Calculated properties

We ran r2SCAN+rVV10 on Nb3Rh2In2 (I4/mmm) and found that its net moment is 0.0 μB/atom.

We ran DFT (r2SCAN) on Na2MgZnH6 (P2_1/c, #14) and found that its energy of formation is -0.2 eV/atom.

When rubidium germanium iodide (RbGeI3) (P2_12_12_1, #19) is calculated with hybrid DFT (HSE06), the calculated least direct gap is 2.93 eV.

We ran learned potential, on a structure that it relaxed and DFT didn't on the ThCr2Si2-type PrNi2As2(103) surface and found that its adsorption energy of C by a learned potential, which relaxed the structure is 3.25 eV, its adsorption energy of CH3 by a learned potential, which relaxed the structure is 0.90 eV and its adsorption energy of C less that of CH3 by a learned potential, which relaxed the structure is 2.36 eV.